| Crystal | Space group | Case | Method | Magnetic moment per atom [μ_B/atom] | experiment |
|---|---|---|---|---|---|
| VF2Cl2 | P2/c | at 1.5 GPa | r²SCAN+D3(BJ) | 0.2 | - |
| Fe5Al4Si | P4/mmm | - | PBEsol+SOC | 0.2 | - |
| W3VN4 | P3m1 | - | AM05 | 0.0 | - |
| Sc3Co2Pd | P4/mmm | - | rVV10 | 0.2 | - |
| SrMnGe | P4/nmm | +2% uniaxial strain along [001], other dimensions held | AM05 | 0.7 | - |
| HfAl2Mn3 | P4/mmm | - | r²SCAN+rVV10 | 1.5 | - |
| FeCo2Ga | Fm-3m | -1.5% uniaxial strain along [111] | rSCAN | 1.3 | unstrained FeCo2Ga (Fm-3m): saturation moment per atom 1.29 μB (at 4.2 or 5 K) |
| Fe8Ga | I4/mmm | - | r²SCAN+rVV10 | 2.3 | - |
| CoPdNi2 | R3m | +2.4% biaxial strain in the (0001) plane | LDA+SOC | 0.8 | - |
| Ba2Mn4PbGe3 | Amm2 | - | DFT-PBEsol | 0.8 | - |
| PrAuGe | P63mc | - | LDA (VWN) | 0.7 | - |
| MnRh | Pm-3m | +2.4% biaxial strain in the (110) plane, other dimensions held | SCAN+rVV10 | 2.1 | - |
| VNi2Pd | P4/mmm | - | DFT (LDA) | 0.3 | - |
| α-Sr2VO4 | I4/mmm | - | DFT (r2SCAN) | 0.1 | - |
| ZnIrF6 | R-3 | - | WC | 0.1 | - |
| NbCo2Pt | Fm-3m | - | hybrid DFT (HSE06) | 0.9 | - |